{"formula": "monoclinic titanium(II) oxide", "case": "+1% biaxial strain in the (001) plane", "xc": "DFT-LDA", "energy relative to the unstrained cell [meV/atom]": 2.946, "mean in-plane stress, positive in tension [GPa]": 4.378}